Calculated properties

Al4 Ga1 Mg1 (space group Cmmm, orthorhombic) | r2SCAN meta-GGA | real permittivity ε′ at 633 nm: -47 | ε″(633 nm): 37
In12 La4 Ru1 (space group Im-3m, cubic) | r2SCAN meta-GGA | real permittivity ε′ at 633 nm: -4.0 | ε″(633 nm): 25
BaRhP (space group P213) | r2SCAN meta-GGA | real permittivity ε′ at 633 nm: 9.3 | ε″(633 nm): 18
Ga3 Sc2 Si2 (space group C2/m, monoclinic) | r2SCAN meta-GGA | real permittivity ε′ at 633 nm: 0.81 | ε″(633 nm): 31